First-principles data

When K2C4N4IBr in C2/m is calculated with PET-MAD-S 1.6 (machine-learned potential) (remark: doubtful: the cell and its end members may not have kept one structure), the ΔH_mix relative to KC2N2I (C2/m) and KC2N2Br (C2/m) is -0.037 meV per atom.